First-principles data

[GW (G0W0@LDA)] GaInScN3 in P3m1, -2.4% (10-10) biaxial strain: calculated smallest direct gap = 2.922 eV
[DFT-PBEsol] BiAuS2 in P3m1, at the lattice parameters of AuBiSe2: density of states within about 0.2 eV of the Fermi level = 0.241 states/eV per atom, mean Fermi velocity = 3.976 10⁵ m/s